DFT results

formula	case	theory	remark	relative energy with respect to the wurtzite phase [meV per formula unit]
ZnO with the flat-layer hexagonal structure, held unbuckled	stress-free	LDA	not checked against measurements	124.4
ZB Al0.67Sc0.33N containing germanium dopants on 18.8% of cation sites and compensating cation vacancies at a site fraction of 6.25%	stress-free, one quasi-random Al20Sc16Ge9N48 cell	r2SCAN+rVV10	not checked against measurements	97.3
Dy-doped layered hexagonal GaN (16.7% of cation sites, layers held flat)	stress-free, one quasi-random Ga40Dy8N48 cell	PBEsol	not checked against measurements	339.0
cubic rocksalt (B1) AlN with calcium and zirconium substituting 16.7% and 16.7% of the cations, respectively	stress-free, one quasi-random Al32Ca8Zr8N48 cell	r2SCAN+rVV10	this method missed its lab check	224.1
GaN in the zinc blende structure with zinc occupying 8.33% of the cation sites and oxygen 8.33% of the anion sites	stress-free, one quasi-random Ga44Zn4N44O4 cell	PBEsol	not checked against measurements	6.1
rock salt GaN with Yb on 4.17% of the cation sites	stress-free, one quasi-random Ga46Yb2N48 cell	LDA	the same calculation in r2SCAN+rVV10 missed its lab check	801.8
Gd-doped layered hexagonal Ga0.75Sc0.25N (16.7% of cation sites, layers held flat)	stress-free, one quasi-random Ga28Sc12Gd8N48 cell	r2SCAN	not checked against measurements	189.9
Er-doped layered hexagonal AlN (8.33% of cation sites, layers held flat)	stress-free, one quasi-random Al44Er4N48 cell	r2SCAN+rVV10	not checked against measurements	213.8